r²SCAN predicts that Hf2V3Ga4 (space group P21/c) has a magnetisation of 0.075 T and a spin polarisation at Fermi level of -45 %.